According to MS0, orthorhombic La2YMn4Sn4 [Immm] (remark: not the ground state; doubtful: it includes the strain energy of another functional's geometry) has a ΔEf of -0.4 eV per atom.

At the DFT (PBEsol) level, monoclinic Mn2Co2Ni5 [C2/m] shows an electronic DOS in a window of about ±0.2 eV centered on the Fermi energy of 1.470 states/eV per atom, a degree of spin polarisation around EF of -12.53 % and a maximum spin magnetic moment on a single atom of 2.748 Bohr magnetons.

At the r2SCAN meta-GGA level, tetragonal Cr3Pt5 [P4/mmm] shows an electronic DOS in a window of about ±0.2 eV centered on the Fermi energy of 0.921 states/eV per atom, a degree of spin polarisation around EF of 59.85 %, a Hill shear modulus of 83.03 GPa, an isotropic Young's modulus in the Voigt–Reuss–Hill (VRH) scheme of 219.3 GPa, a single-crystal elastic constant C11 of 312.0 GPa and a single-crystal elastic constant C12 of 133.3 GPa.

According to HSE06 hybrid DFT, cubic Rh7Zn [Fm-3m] has a Voigt-Reuss-Hill Poisson ratio ν_VRH of 0.276, a speed of sound (longitudinal, polycrystalline) of 6.122 km/s, a polycrystalline transverse sound velocity of 3.406 km/s and a θD^el of 474.5 K.

According to r2SCAN meta-GGA, KGdSSe [R3m] has a lowest zone-centre optic mode frequency (negative when imaginary) of 96.78 cm-1.

At the DFT (PBEsol) level, Ga4NP2As [Cm] (-1.5% uniaxial strain along [001]) shows a volume of 18 A^3/atom.

At the HSE06 hybrid DFT level, TiPtGe [P4/nmm] (+1.5% biaxial strain in the (001) plane) shows an electronic DOS in a window of about ±0.2 eV centered on the Fermi energy of 0.228 states/eV per atom.

At the HSE06 hybrid DFT level, orthorhombic NiAg5 [Cmmm] shows a theoretical bandgap of 0.0 eV.

At the r2SCAN meta-GGA level, tetragonal Lu8AsP3Sb4 [I4/mmm] shows a ρ of 8.576 g/cc, an average nearest-neighbor distance of 2.907 Å, a lattice parameter a of 8.251 Å, a lattice parameter c of 11.69 Å and a ⟨dNN⟩ (Lu site, 6-fold coordination) of 2.919 Å.

According to HSE06 hybrid DFT, K2Sb2SSe3 [P1] (at 8 GPa) has a theoretical minimum vertical band gap of 1.293 eV and a hole effective mass (harmonic mean over directions) of 0.463 m₀.

According to HSE06@PBE, tetragonal Hf3ZrO8 [P-4m2] ((001) plane strained biaxially by -3%) has a theoretical bandgap of 6.4 eV.

At the DFT-LDA level, hexagonal V2MoSe4Te2 [P-6m2] (remark: doubtful: the smearing may have much effect on the result) shows an electronic DOS in a window of about ±0.2 eV centered on the Fermi energy of 0.707 states/eV per atom, a degree of spin polarisation around EF of -14.68 % and a maximum spin magnetic moment on a single atom of 0.438 Bohr magnetons.

According to HSE06 hybrid DFT, hexagonal MnGa2Al6 [P-62m] (+2% uniaxial strain parallel to [0001]) (remark: doubtful) has an electronic DOS in a window of about ±0.2 eV centered on the Fermi energy of 0.272 states/eV per atom.

According to rVV10, tetragonal LaAgAuGa2 [P4/nmm] has a ΔEf of -0.5 eV per atom.

According to SCAN, triclinic C20H17ClN2O4 [P1] (at 2 GPa) (remark: doubtful) has a hole effective mass (harmonic mean over directions) of 2.988 m₀.

At the r2SCAN meta-GGA level, triclinic SrCa2In2As4 [P-1] (ordered P-1 structure) (remark: doubtful) shows a hole effective mass (harmonic mean over directions) of 0.271 m₀.